Computed values

Calculations on the (111) ISF in Al1 As1 (F-43m, No. 216) (2% biaxial compressive strain in the plane, periodic repeat of 46 Å) with r2SCAN meta-GGA (remark: not checked against measurements; a shift away from the gap comes only from the repetition) yield a calculated bandgap narrowing of -0.019 eV, a ΔE_v relative to the perfect crystal of 0.021 eV and a conduction-band-edge shift with respect to the defect-free crystal, ΔE_CBM of 0.040 eV.
Calculations on the three-layer twin on (111) in S1 Zn1 (F-43m, No. 216) (both faces combined, in a supercell with a 56 Å repeat) with HSE06 on r²SCAN geometries (remark: not checked against measurements; a shift away from the gap comes only from the repetition) yield a calculated bandgap narrowing of -0.004 eV, a ΔE_v relative to the perfect crystal of 0.004 eV and a conduction-band-edge shift with respect to the defect-free crystal, ΔE_CBM of 0.009 eV.